First-principles data

Calculations on CdZnSSe [No. 160] (+2.25% shear, axes [1-100] and [0001]) with r²SCAN yield a harmonic mean of the directional hole effective masses of 0.374 mₑ, a strain energy of 0.632 meV per atom and a shear stress σs of 0.384 GPa. Calculations on Rb2ZrClBr5 [No. 107] with r²SCAN (remark: doubtful) yield a harmonic mean of the directional hole effective masses of 1.167 mₑ. With r²SCAN, we obtain for chalcopyrite CuAlSe2 [I-42d] (-1% uniaxial strain along [001]) a harmonic mean of the directional hole effective masses of 0.490 mₑ, a strain energy of 0.382 meV per atom and a uniaxial stress (+ tensile, − compressive) of -0.534 GPa. Calculations on Hg2Zn5S7 [No. 119] ((001) biaxial strain, ε = -1%) with r²SCAN yield a harmonic mean of the directional hole effective masses of 0.433 mₑ, a strain energy of 1.019 meV per atom and an average in-plane stress (tensile positive) of -0.778 GPa. With r²SCAN, we obtain for Rb2AgTlF6 [No. 12] (+1% [100] uniaxial strain) (remark: doubtful) a harmonic mean of the directional hole effective masses of 1.895 mₑ. Calculations on Li3TaO4 [Pmn21] (at 7.5 GPa) with DFT-LDA yield a harmonic mean of the directional hole effective masses of 2.078 mₑ. With GGA-PBEsol, we obtain for Rb2Cu2TiS4 [P42/mcm] (-0.5% biaxial strain in the (001) plane) a harmonic mean of the directional hole effective masses of 0.860 mₑ, a strain energy of 0.421 meV per atom and an average in-plane stress (tensile positive) of -0.446 GPa. With r²SCAN, we obtain for BaPbHf2O6 [Pmm2] (+4.5% shear strain between [001] and [010]) (remark: doubtful) a harmonic mean of the directional hole effective masses of 1.625 mₑ. With GGA-PBEsol, we obtain for BaCaGeS4 [No. 11] (-1% [100] uniaxial strain) a harmonic mean of the directional hole effective masses of 0.636 mₑ, a strain energy of 0.459 meV per atom and a uniaxial stress (+ tensile, − compressive) of -0.508 GPa. With HLE17, we obtain for Sn3SiS4Se4 [No. 10] ((100) plane strained biaxially by +1.5%, remaining dimensions unchanged) a harmonic mean of the directional hole effective masses of 1.767 mₑ. With GGA-PBEsol, we obtain for Th3P4-type Hf3N4 (under uniaxial strain of +2.4% in the [111] direction, other dimensions fixed) a harmonic mean of the directional hole effective masses of 0.528 mₑ, a strain energy of 7.487 meV per atom and a uniaxial stress (+ tensile, − compressive) of 8.920 GPa. With r²SCAN, we obtain for Li2TaBiO6 [No. 146] a harmonic mean of the directional hole effective masses of 2.148 mₑ and a median ħω of optical transitions of 6.285 eV. Calculations on zinc-blende CdS [No. 216] (+0.75% shear, axes [110] and [001]) with DFT-LDA yield a harmonic mean of the directional hole effective masses of 0.245 mₑ, a strain energy of 0.114 meV per atom and a shear stress σs of 0.202 GPa. Experiment gives unstrained CdS (P63mc) a hole mass of 0.8 m_e (density-of-states). With AK13, we obtain for antipolar orthorhombic HfO2 (+3% shear, axes [001] and [010]) a harmonic mean of the directional hole effective masses of 2.515 mₑ. Calculations on GaSiP [No. 160] with r²SCAN yield a harmonic mean of the directional hole effective masses of 0.271 mₑ, a Hill-averaged shear modulus GH of 60.96 GPa, an E_Hill of 148.9 GPa, a C11 of 176.3 GPa and a C12 of 52.11 GPa. With MGGAC, we obtain for moganite (SiO2) [C2/c] (-1.5% uniaxial strain along [100]) (remark: doubtful) a harmonic mean of the directional hole effective masses of 3.167 mₑ. Calculations on Pb6STe5 [No. 12] with r²SCAN (remark: doubtful) yield a harmonic mean of the directional hole effective masses of 0.138 mₑ. Calculations on C2N2Te3 [No. 62] (at a pressure of 0.5 GPa) with rVV10 yield a harmonic mean of the directional hole effective masses of 0.676 mₑ. Calculations on C4H4S2 [No. 4] with r2SCAN+D3(BJ)-ATM (remark: doubtful) yield a harmonic mean of the directional hole effective masses of 3.599 mₑ. With GGA-PBEsol, we obtain for AlHfTaO6 [P42nm] a harmonic mean of the directional hole effective masses of 1.901 mₑ. With DFT-LDA, we obtain for Mg2YSbO6 [No. 146] (remark: doubtful) a harmonic mean of the directional hole effective masses of 3.314 mₑ. Calculations on Li12As2BiP [Imm2] (-1.2% uniaxial strain along [010]) with PBEsol+D3(BJ) (remark: doubtful: the gap is so narrow that the bands may be inverted) yield a harmonic mean of the directional hole effective masses of 0.389 mₑ. With r2SCAN+rVV10, we obtain for GaBN2 [Aem2] (on the lattice of AlBN2) a harmonic mean of the directional hole effective masses of 1.101 mₑ. With GGA-PBEsol, we obtain for Zn2CdTe3 [No. 36] a harmonic mean of the directional hole effective masses of 0.203 mₑ.